{"compound": "orthorhombic HfZrN₂", "space_group": "#51", "system": "O-on-N substitution (next to 4 Hf and 2 Zr), 1 in every 16 substituted", "method": "DFT (PBE)", "remark": "doubtful: it includes the strain energy of another functional's geometry", "substitution energy [eV]": -1.47}
{"compound": "Sb4S3Te3", "space_group": "Cm", "method": "vdW-DF-C09", "average electron effective mass [mₑ]": 0.28}
{"compound": "orthorhombic GeSi₂", "space_group": "#74", "system": "(010) slab, 5.8-Å-thick slab passivated with hydrogen", "method": "DFT (PBEsol)", "E_vac − E_VBM [eV]": 4.55}
{"compound": "rhombohedral Zr₃CN", "space_group": "#148", "method": "DFT (PBE)", "density of states within about 0.4 eV of the Fermi energy [states/eV per atom]": 0.598}
{"compound": "monoclinic BiSbTe₃", "space_group": "#10", "system": "2D slab, 1 layer thick", "method": "PBE+D3(BJ)", "formation enthalpy [eV per atom]": -0.08}
{"compound": "trigonal AuCuSn₂", "space_group": "#164", "method": "PET-OMat-S (machine-learned potential)", "remark": "without LO-TO splitting", "highest optical phonon frequency at Γ [cm⁻¹]": 201}
{"compound": "L10 CoPt", "space_group": "P4/mmm", "system": "(110) surface, 11.4 Å film", "method": "DFT (PBE)", "work function φ [eV]": 5.07}
{"compound": "trigonal Ga₃AlAs₄", "space_group": "#156", "system": "(112̄0) slab, t_film = 4.0 Å", "experiment": "Ga0.75Al0.25As (alloy, F-43m): band gap = 1.81 eV (film, 300 K, direct, reflectivity)", "method": "HSE06@PBE", "theoretical minimum direct band gap [eV]": 2.579}
{"compound": "cubic S", "space_group": "#221", "system": "(001) slab, t_film = 5.1 Å", "experiment": "S (Fddd): work function = 5.4 eV", "method": "DFT (PBE)", "work function φ [eV]": 5.60}
{"compound": "cubic VGe₃", "space_group": "#223", "system": "neutral vanadium vacancy, 32-atom supercell, Ge-rich conditions", "method": "DFT (LDA)", "remark": "doubtful: it includes the strain energy of another functional's geometry", "defect formation enthalpy ΔHf [eV]": 1.76}
{"compound": "orthorhombic Pd₂SiGe", "space_group": "#26", "system": "Al-on-Si substitution, 1 in every 8 substituted", "method": "DFT (r2SCAN)", "density of states within about 0.4 eV of the Fermi energy [states/eV per atom]": 0.246}
{"compound": "monoclinic AlTaO₄", "space_group": "#13", "system": "(001) slab, t_film = 7.3 Å", "method": "DFT (PBEsol)", "surface energy γ [J m-2]": 1.71}
{"compound": "NaPF6", "space_group": "Fm-3m", "system": "(001) surface, 3.9 Å film", "method": "PBE0@PBE", "E_vac − E_VBM [eV]": 11.41}
{"compound": "cubic Si₄Ge₃C", "space_group": "#215", "system": "Pb-on-Ge substitution, 1 in every 12 substituted", "method": "DFT (PBE)", "lattice parameter a [Å]": 5.321, "average bond length at the dopant site (4 nearest neighbors) [Å]": 2.584, "volume change per atom [%]": 2.165}
{"compound": "orthorhombic GaTeCl", "space_group": "#58", "system": "2D slab, number of layers: 2", "method": "PBE+D3(BJ)", "average electron effective mass [mₑ]": 0.32}
{"compound": "monoclinic P₂SeS₂", "space_group": "#8", "method": "PBEsol+D3(BJ)", "remark": "doubtful: it includes the strain energy of another functional's geometry", "enthalpy of mixing ΔH_mix from the C2/m end members P₂Se₃ and P₂S₃ [meV/atom]": 9.606}
{"compound": "Ga2NP", "space_group": "P3m1", "system": "C substituting for N, 25% C", "method": "DFT (PBE)", "density of states within about 0.4 eV of the Fermi energy [states/eV per atom]": 0.113}
{"compound": "orthorhombic W₂GeSi₃", "space_group": "#74", "system": "(001) slab, t_film = 4.0 Å", "method": "MACE-MPA-0 (machine-learned potential)", "surface energy γ [J m-2]": 1.89}
{"compound": "orthorhombic LaCo₃Ni₂", "space_group": "#65", "method": "DFT (LDA)", "density of states within about 0.4 eV of the Fermi energy [states/eV per atom]": 1.367, "spin polarization near the Fermi level [%]": -63.51, "largest on-site spin moment [μB]": 1.436}
{"compound": "SrAg2AlSb", "space_group": "I4mm", "system": "(100) surface, 8.9 Å film", "method": "DFT (PBE)", "remark": "doubtful: it includes the strain energy of another functional's geometry", "surface energy γ [J m-2]": 0.85}
{"compound": "orthorhombic Si₃C₂Ge", "space_group": "#44", "system": "(100) slab, t_film = 6.4 Å", "method": "DFT (PBEsol)", "EA [eV]": 4.81}
{"compound": "rhombohedral Sc₆Ga₂CN₇", "space_group": "#166", "system": "pair in the middle configuration", "method": "DFT (PBEsol)", "remark": "doubtful: it includes the strain energy of another functional's geometry", "energy of the pair relative to the two isolated defects [eV]": -0.299}
{"compound": "monoclinic Ta₅Nb", "space_group": "#10", "system": "(100) slab, t_film = 11.3 Å", "method": "DFT (PBE)", "density of states at the Fermi energy [states/eV per atom]": 1.119}
{"compound": "α-Ti", "space_group": "#194", "system": "neutral vacancy, supercell of 36 atoms", "method": "DFT (r2SCAN)", "density of states within about 0.4 eV of the Fermi energy [states/eV per atom]": 1.097}
{"compound": "orthorhombic InSc₂N₃", "space_group": "#71", "system": "(010) slab, t_film = 6.8 Å", "method": "DFT (LDA)", "EA [eV]": 3.33}
{"compound": "rhombohedral Sc₂Te₃", "space_group": "#166", "method": "DFT (r2SCAN)", "remark": "doubtful: it includes the strain energy of another functional's geometry", "formation enthalpy [eV per atom]": -1.38}
{"compound": "ZnSnSb2", "space_group": "I-42d", "system": "(110) surface, 8.9 Å film", "method": "revPBE+D3(BJ)", "EA [eV]": 4.28}
{"compound": "rhombohedral CsRbF₂", "space_group": "#166", "system": "(112̄0) slab, t_film = 8.4 Å", "method": "PET-OMAD-S (machine-learned potential)", "surface energy γ [J m-2]": 0.27}
{"compound": "trigonal VWSi₂C₄", "space_group": "#156", "system": "neutral Si vacancy (site 2 of 2), supercell of 32 atoms", "method": "DFT (r2SCAN)", "density of states within about 0.4 eV of the Fermi energy [states/eV per atom]": 0.301}
{"compound": "rock-salt LaSb", "space_group": "Fm-3m", "system": "neutral La vacancy, 32-atom cell, Sb-rich", "method": "DFT (LDA)", "remark": "doubtful: it includes the strain energy of another functional's geometry", "defect formation enthalpy ΔHf [eV]": 3.14}
{"compound": "orthorhombic CrVO4", "space_group": "Cmcm", "system": "(110) surface, 9.3 Å film", "method": "DFT (PBE)", "mean nearest-neighbour (NN) spacing [Å]": 1.739, "film thickness (nucleus to nucleus) [Å]": 7.578, "shortest interatomic distance d_min [Å]": 1.674}
{"compound": "ZrTa2Si6", "space_group": "C222", "system": "neutral Ta vacancy, 36-atom cell", "method": "DFT (PBE)", "average displacement of first-nearest-neighbor atoms away from the defect site [Å]": -0.051, "max. displacement of host atoms [Å]": 0.140}